rVV10 run on ZrTeSe2S2 in P-1 finished: directional harmonic mean hole mass ⟨1/mh*⟩⁻¹ = 0.171 mₑ, G_Hill = 21.01 GPa, polycrystalline Young's modulus (Hill) = 52.31 GPa, νH = 0.245
r2SCAN+SOC run on Fr2TlScCl6 in Fm-3m finished: directional harmonic mean hole mass ⟨1/mh*⟩⁻¹ = 0.719 mₑ
HISS run on Be2GeSiAs4 in I-4 finished: directional harmonic mean hole mass ⟨1/mh*⟩⁻¹ = 0.221 mₑ
r²SCAN run on Al5As3Sb2 in Imm2 finished: directional harmonic mean hole mass ⟨1/mh*⟩⁻¹ = 0.313 mₑ